Computed values

Task: estimate the r²SCAN result for Cs2NaAlBr3F3 in Fmm2.
Answer: me* 0.47 m₀

Task: estimate the r²SCAN result for half-Heusler ZrRuTe.
Answer: me* 0.43 m₀

Task: estimate the WC result for AgScPbO4 in I-4 (remark: doubtful: it relaxed to a cell whose proportions differ from the given one's by over 8%).
Answer: me* 0.66 m₀

Task: estimate the optPBE-vdW result for BaPb2SnTe4 in P2/m (remark: doubtful).
Answer: me* 0.15 m₀